Ba2FeSbO6 (Fm-3m), at 600 K | r2SCAN+U | cubic force at classical thermal amplitudes (% of harmonic) 25 | percentage contribution of four-phonon processes to the scattering of heat-carrying phonons 12 | percent of lattice heat conduction due to interband phonon tunneling 14
monoclinic ZrVSi2O7 (#5), at 600 K | r2SCAN+U | Λ_median of heat-carrying phonons 18 nm | median heat-carrier speed 3.7 km s⁻¹ | median τph (heat carriers) 4.4 ps
Ho3Ag4Sn4 (Immm) | r2SCAN | Δa/a (%) per 1% ΔV/V 0.30 | percentage b-axis strain at 1% volumetric strain 0.36 | percent change in lattice parameter c per 1% change in volume 0.34
hexagonal Sc2Ni3Si (#194) | r2SCAN | Tc (μ* = 0.10) 0.00 K | Tc (μ* = 0.16) 0.00 K
monoclinic InSb3S6 (#11) | HSE06 | high-frequency relative permittivity 7.21 | optical refractive index 2.69 | birefringence 0.564 | sub-bandgap reflectance 0.209 | αel 44.5 Å³ per formula unit
tetragonal ordered Hf0.5Zr0.5O2 (#109), CB electrons | HSE06+SOC | 600 K Seebeck coefficient when doped to 1e+18 carriers per cubic centimeter -784 μV K⁻¹ | 600 K Seebeck coefficient when doped to 1e+19 carriers per cubic centimeter -586 μV K⁻¹ | 600 K Seebeck coefficient when doped to 1e+20 carriers per cubic centimeter -388 μV K⁻¹ | 600 K Seebeck coefficient when doped to 1e+21 carriers per cubic centimeter -199 μV K⁻¹
orthorhombic SrNb2O6 (#55), valence-band holes | r2SCAN+SOC | 300 K Seebeck coefficient when doped to 1e+18 carriers per cubic centimeter 676 μV K⁻¹ | 300 K Seebeck coefficient when doped to 1e+19 carriers per cubic centimeter 479 μV K⁻¹ | 300 K Seebeck coefficient when doped to 1e+20 carriers per cubic centimeter 288 μV K⁻¹ | 300 K Seebeck coefficient when doped to 1e+21 carriers per cubic centimeter 119 μV K⁻¹
trigonal Ag2MnF6 (#147) | HSE06 | high-frequency relative permittivity 3.32 | optical refractive index 1.82 | birefringence 0.017 | sub-bandgap reflectance 0.085 | αel 12.2 Å³ per formula unit